First-principles data

When zinc-blende GaAs in F-43m is calculated with PBE, the formation energy from the elements is -0.35 eV per atom. In experiments on it, the formation enthalpy is -17 kcal/mol (298 K).
We ran PBE on MgZn3O4 in Cm and found that its formation energy from the elements is -1.75 eV per atom.
When a sheet of Mo4Se5STe2 is calculated with PBEsol, the formation energy from the elements is -0.61 eV per atom.
We ran PBE+D3(BJ) on ordered ZnSe0.5Te0.5 in No. 156 (remark: doubtful: it includes the strain energy of another functional's geometry) and found that its formation energy from the elements is -0.47 eV per atom.